DFT results

clean (100)-oriented TiN surface, reaction C5H7N2* + H2 → IMe + H* at a full inhibitor layer of 1,3-dimethylimidazol-2-ylidene (bound by IMe → C5H7N2* + ½ H2; 3.4 per nm²), 1.78 nm² cell
functional: r²SCAN+rVV10
remark: this method missed its lab check on layers' densities and losses; a higher saddle may lie on the way
activation energy from the adsorbed state: 0.91 eV
energy of the transition state with respect to the separated reactants: 0.84 eV

bare W(110), reaction MoO2Cl2 → MoO2Cl2* (between the inhibitors) at a full inhibitor layer of ethanol (bound by EtOH → C2H5O* + ½ H2; 6.7 per nm²), less one molecule per cell,, 1.48 nm² cell
functional: rev-vdW-DF2//r²SCAN+rVV10
remark: not checked against measurements; other bonds change too; the inhibitors move aside, over an unknown barrier; the reference layer relaxed to a lower form
reaction energy from the separated reactants to the adsorbed products: -3.83 eV

amorphous HfO2 with 6.7 OH per nm², carrying the product of O-H* + MoCp2H2 → O-MoH(C5H5)2* + H2, H2 adsorbed, 1.19 nm² cell
functional: transition-state theory on r²SCAN+rVV10
remark: not checked against measurements; one patch of a glass that a learned potential made; the reference surface relaxed to a lower form
log10 k_des (k_des in s⁻¹) for desorption of the intact molecule at 450 °C: 13.1

bare Cu(111) surface, tricarbonyl(trimethylenemethane)ruthenium adsorbed on a full inhibitor layer of 1,3-diisopropylimidazol-2-ylidene (bound by IiPr → IiPr*; 1.3 per nm²), 1.48 nm² cell, gas at 10 Pa
functional: transition-state theory on rev-vdW-DF2//r²SCAN+rVV10
remark: not checked against measurements; with estimated vibrations
log10 of the equilibrium site occupancy (fraction of sites) by the intact molecule at 250 °C, neglecting reactions: -10.6

bare Ru(0001) surface, reaction Ru(EtCp)2 → C14H17Ru* + H* (by C-H scission; Ru(EtCp)2 = bis(ethylcyclopentadienyl)ruthenium) at a full inhibitor layer of 1-octanethiol (bound by OctSH → C8H17S* + ½ H2; 5.7 per nm²), less one molecule per cell,, 1.57 nm² cell, gas at 10 Pa
functional: transition-state theory on rev-vdW-DF2//r²SCAN+rVV10
remark: not checked against measurements; an unconfirmed saddle; assumes that the H is carried off; the reference layer relaxed to a lower form; with estimated vibrations
log10 of the net turnover frequency in s⁻¹ at 150 °C, neglecting competing reactions: -16.0
log10 of the net turnover frequency in s⁻¹ at 250 °C, neglecting competing reactions: -13.3
log10 of the net turnover frequency in s⁻¹ at 350 °C, neglecting competing reactions: -11.3

a-SiO2 slab with 4.1 surface OH per nm², reaction O-[C3H9Si]* + Ir(MeCp)(chd) → O-Ir(chd)* + [C3H9Si]MeCp (Ir(MeCp)(chd) = (1,3-cyclohexadiene)(methylcyclopentadienyl)iridium) at a full inhibitor layer of (dimethylamino)trimethylsilane (bound by SiMe3(NMe2) + H* → SiC3H9* + C2H7N; 2.8 per nm²), less one molecule per cell,, 1.45 nm² cell, gas at 10 Pa
functional: transition-state theory on HSE06-D3(BJ)//r²SCAN+rVV10
remark: not checked against measurements; from a constrained structure, not a true saddle; one patch of a glass that a learned potential made; the final products' energy is unknown; the slab has a lower form; with estimated vibrations
log10 of the net turnover frequency in s⁻¹ at 150 °C, neglecting competing reactions: -36.2
log10 of the net turnover frequency in s⁻¹ at 250 °C, neglecting competing reactions: -29.6
log10 of the net turnover frequency in s⁻¹ at 350 °C, neglecting competing reactions: -25.1